wurtzite GaN in #186, (F_N–B_Ga) defect complex, trigonal C_3v center, charge q = 0; RPBE at r2SCAN's lattice; bond length F-B (at the defect) 1.461 Å